Calculated properties

We ran r2SCAN+rVV10 on O-deficient antipolar orthorhombic (Pbca) HfO2 with 1.56% of the O sites vacant, uncompensated (Hf32O63 supercell in its lowest-energy orientation, clamped to the 0% biaxially strained (001) plane of the polar phase) and found that its CN_eff(Hf) is 6.7, its average length of bonds to Hf is 2.131 Å, its CN_eff(O) is 3.5 and its average length of bonds to O is 2.130 Å.